Simulation summary

Nitrogen replacing oxygen (next to 1 Cd, 2 Mg and 1 Sn) in Mg$_{3}$CdSn$_{2}$O$_{8}$ in Imm2 (1 in every 16 substituted) was studied in PBEsol, where its ΔE$_{sub}$ equals 5.22 eV.
Within r2SCAN+rVV10, bismuth replacing hafnium in cubic trihafnium tetranitride in I-43d (1 in every 12 substituted) (remark: doubtful: it includes the strain energy of another functional's geometry) is found to have a ΔE$_{sub}$ of 8.50 eV.
Within r2SCAN, rubidium replacing potassium (next to 7 K and 4 P) in K$_{5}$AuP$_{2}$ in P6$_{3}$/mmc (1 in every 30 substituted) is found to have a ΔE$_{sub}$ of 0.05 eV.
Within r2SCAN, Sr substituting for Ca in CaPdCuZn in R3m (1 in 8) is found to have a ΔE$_{sub}$ of 0.08 eV.
Within LDA, Sb substituting for Bi (site 2 of 2) in SrPdBi2O6 in R3 (1 in 8) (remark: doubtful: it includes the strain energy of another functional's geometry) is found to have a ΔE$_{sub}$ of 0.86 eV.
Selenium replacing phosphorus in chalcopyrite cadmium germanium diphosphide in I-42d (1 in every 16 substituted) was studied in AM05 (remark: doubtful: it includes the strain energy of another functional's geometry), where its ΔE$_{sub}$ equals 0.30 eV.
Within vdW-DF3-opt2, platinum replacing indium in orthorhombic indium(II) sulfide (1 in every 16 substituted) (remark: doubtful: it includes the strain energy of another functional's geometry) is found to have a ΔE$_{sub}$ of 1.41 eV.
Within r2SCAN, Sb substituting for Se in SnGeSeTe in Cm (1 in 9) (remark: doubtful: it includes the strain energy of another functional's geometry) is found to have a ΔE$_{sub}$ of 0.95 eV.
Gold replacing platinum in RuPtAl$_{2}$ in P4/mmm (1 in every 8 substituted) was studied in MACE-MPA-0 (machine-learned potential), where its ΔE$_{sub}$ equals 1.50 eV.
Aluminum replacing lead (site 2 of 2) in Pb$_{3}$SnS$_{4}$ in Cmmm (1 in every 12 substituted) was studied in PET-OMat-S (machine-learned potential), where its ΔE$_{sub}$ equals -0.44 eV.
Palladium replacing copper (site 3 of 4) in MgY$_{3}$Cu$_{8}$ in Cm (1 in every 24 substituted) was studied in r2SCAN, where its ΔE$_{sub}$ equals -1.12 eV.
Within PBEsol, Si substituting for Ge in Sc3ZnAl3Ge2 in P31m (1 in 6) is found to have a ΔE$_{sub}$ of 0.05 eV.
Silicon replacing cobalt in Ta$_{2}$Co in I4/mcm (1 in every 8 substituted) was studied in PET-OMat-S (machine-learned potential), where its ΔE$_{sub}$ equals -0.82 eV.
Silver replacing silicon in Co$_{3}$Si in P6$_{3}$/mmc (1 in every 6 substituted) was studied in r2SCAN, where its ΔE$_{sub}$ equals 0.81 eV.
Sc substituting for Ir in Ir in I4/mmm (1 in 36) was studied in PET-OMat-S (machine-learned potential), where its ΔE$_{sub}$ equals -2.00 eV.
Within MACE-MPA-0 (machine-learned potential), bismuth replacing selenium in chalcopyrite CGSe (1 in every 16 substituted) is found to have a ΔE$_{sub}$ of 1.80 eV.